ωB97M-V//ωB97X-D3(BJ) run on gaseous MoCp⁻, septet, anion of: (cyclopentadienyl)molybdenum finished: electronic energy of the triplet relative to the septet = 0.72 eV